TiRu5Al4 (P4/mmm); PET-OMAD-S (machine-learned potential); Voigt–Reuss–Hill shear modulus 100.1 GPa; polycrystalline Young's modulus (Hill) 258.1 GPa; C11 321.3 GPa; C12 148.2 GPa; C13 146.0 GPa; C33 318.5 GPa
ZnV2N (R-3m, #166); PET-OMat-S (machine-learned potential); Voigt–Reuss–Hill shear modulus 79.24 GPa; polycrystalline Young's modulus (Hill) 200.1 GPa; C11 269.1 GPa; C12 59.12 GPa; C13 94.92 GPa; C33 227.4 GPa
Si11Ge (C2); PET-OMAD-S (machine-learned potential); Voigt–Reuss–Hill shear modulus 49.02 GPa; polycrystalline Young's modulus (Hill) 120.1 GPa; highest Gamma-point phonon wavenumber of the calculated cell 497.9 cm^-1; VRH Poisson's ratio 0.225; empirically estimated Vickers hardness 7.403 GPa; longitudinal acoustic velocity (polycrystalline average) 6.812 km s⁻¹
Ni4Pd3Co (I4/mmm, #139); SevenNet-l3i5 (machine-learned potential); Voigt–Reuss–Hill shear modulus 64.61 GPa; polycrystalline Young's modulus (Hill) 174.5 GPa; C11 254.6 GPa; C12 153.8 GPa; C13 173.4 GPa; C33 234.8 GPa
U2Ce2B3C5 (Pmm2, #25); SevenNet-0 (machine-learned potential); Voigt–Reuss–Hill shear modulus 69.99 GPa; polycrystalline Young's modulus (Hill) 181.2 GPa; highest Gamma-point phonon wavenumber of the calculated cell 1029 cm^-1; VRH Poisson's ratio 0.295; longitudinal acoustic velocity (polycrystalline average) 4.998 km s⁻¹; transverse sound velocity vt of the polycrystalline aggregate 2.696 km s⁻¹
CoRuSc6 (I4/mmm, #139); MACE-MPA-0 (machine-learned potential); Voigt–Reuss–Hill shear modulus 30.30 GPa; polycrystalline Young's modulus (Hill) 77.28 GPa; C11 102.5 GPa; C12 61.97 GPa; C13 43.26 GPa; C33 55.54 GPa
Pt2MnZr (I-4m2, #119); PET-OMat-S (machine-learned potential); Voigt–Reuss–Hill shear modulus 65.28 GPa; polycrystalline Young's modulus (Hill) 170.4 GPa; C11 220.7 GPa; C12 153.6 GPa; C13 103.2 GPa; C33 179.6 GPa
CaAsP2 (P-1, #2); PET-OMAD-S (machine-learned potential); Voigt–Reuss–Hill shear modulus 28.56 GPa; polycrystalline Young's modulus (Hill) 72.24 GPa; VRH Poisson's ratio 0.265; longitudinal acoustic velocity (polycrystalline average) 5.029 km s⁻¹; transverse sound velocity vt of the polycrystalline aggregate 2.845 km s⁻¹; elastic Debye temperature θD 342.4 K
Zn2Cu4Si2S6TeSe (Pm, #6); SevenNet-0 (machine-learned potential); Voigt–Reuss–Hill shear modulus 21.39 GPa; polycrystalline Young's modulus (Hill) 57.82 GPa; highest Gamma-point phonon wavenumber of the calculated cell 435.6 cm^-1; mixing energy relative to Cu2ZnSiS3Te and Cu2ZnSiS3Se in the Cc structure 1.171 meV per atom; VRH Poisson's ratio 0.352; longitudinal acoustic velocity (polycrystalline average) 4.604 km s⁻¹
Pt7PdCo (Fmm2, #42); EAM (force field); Voigt–Reuss–Hill shear modulus 72.91 GPa; polycrystalline Young's modulus (Hill) 201.7 GPa; highest Gamma-point phonon wavenumber of the calculated cell 200.0 cm^-1; VRH Poisson's ratio 0.383; longitudinal acoustic velocity (polycrystalline average) 4.442 km s⁻¹; transverse sound velocity vt of the polycrystalline aggregate 1.936 km s⁻¹
Pb2IrCoNb2 (P-4m2, #115); GGA-PBEsol; Voigt–Reuss–Hill shear modulus 59.10 GPa; polycrystalline Young's modulus (Hill) 158.3 GPa; mixing energy relative to NbIrPb and NbCoPb in the F-43m structure 13.94 meV per atom; VRH Poisson's ratio 0.340; longitudinal acoustic velocity (polycrystalline average) 4.451 km s⁻¹; transverse sound velocity vt of the polycrystalline aggregate 2.193 km s⁻¹
Ti2CaO4 (Cmcm, #63); r²SCAN; Voigt–Reuss–Hill shear modulus 100.7 GPa; polycrystalline Young's modulus (Hill) 258.1 GPa; VRH Poisson's ratio 0.282; longitudinal acoustic velocity (polycrystalline average) 8.644 km s⁻¹; transverse sound velocity vt of the polycrystalline aggregate 4.762 km s⁻¹; elastic Debye temperature θD 717.5 K